We ran DFT (r2SCAN) on the (10-10) surface of HfV2B6 in P6/mmm (18.2 Å film) and found that its E_surf is 3.44 J/m².
When a (100)-oriented surface of In2Ga2AlSb5 in I-4m2, #119 (film thickness 4.4 Å) is calculated with HSE12s, the calculated electronic band gap is 1.41 eV.
We ran DFT (r2SCAN) on Zr2S in P-3m1, #164 and found that its lattice parameter along the a axis is 3.528 Å, its cell parameter along the c axis is 5.656 Å, its mass density is 5.841 g/cm³, its mean NN distance is 2.586 Å and its average nearest-neighbor distance around Zr (CN = 3) is 2.586 Å.
When a (110)-oriented surface of Fe3Co3Pt2Ni2 in P4mm, #99 (film thickness 3.9 Å) is calculated with EAM (force field), the E_surf is 2.08 J/m².
We ran r2SCAN+SOC on a neutral Sn vacancy (site 1 of 2) in Sn2Si6C7Ge in R3m (48-atom cell) and found that its density of states N(E) averaged over approximately E_F ± 0.4 eV is 0.140 states/eV per atom.
When the (100) surface of FePt2Ni in I-4m2 (5.6 Å film) is calculated with HISS (remark: doubtful), the WF is 4.71 eV.
We ran PBEsol+SOC on a neutral missing O atom (VO) in K3ReC4N4O2 in P-1, #2 (28 atoms/cell) and found that its net μ_spin per cell is 1.944 μB, its maximum spin magnetic moment on a single atom is 0.802 μB and its maximum absolute m_orb over all atomic sites is 0.031 μB.
We ran DFT (LDA) on a (110)-oriented surface of Ca2Ni3O8 in C2/m, #12 (film thickness 15.0 Å) (remark: doubtful: it includes the strain energy of another functional's geometry) and found that its E_surf is 1.37 J/m².